Simulation summary

Calculations on keatite (SiO2) (P43212) with PBE0 yield a magnetic moment of 0.00 μB/atom.
Calculations on KCoPO4·H2O (Pc) with r2SCAN+U yield a magnetic moment of 0.00 μB/atom.